With AM05, we obtain for the Ag-Cu-In compound AgCuIn4 (space group Fmmm) a density of states within about 0.4 eV of the Fermi level of 0.358 states/eV per atom.
Calculations on neutral Cu_{i} in MgPt3O8 (magnesium platinum oxide) (space group R-3m) (periodic cell with 48 atoms) with rVV10 (remark: doubtful: the moment doesn't fit the electron count, so bands are partly filled on this k-mesh) yield a net spin moment of the cell of 0.783 μB and a largest spin moment on one atom of 0.065 μB.
Calculations on neutral V_{O} (site 2 of 3) in magnesium sulphate (MgSO4) (space group Pmn2_1) (24-atom supercell, referenced to the pure elements) with r²SCAN yield a formation energy of 2.91 eV.
With r2SCAN+rVV10, we obtain for Zn_{Al} (site 1 of 2) in Ti-Co-Al compound TiCoAl (space group P6_3/mmc) (on 1 of 12 sublattice sites) a substitution energy of 0.45 eV.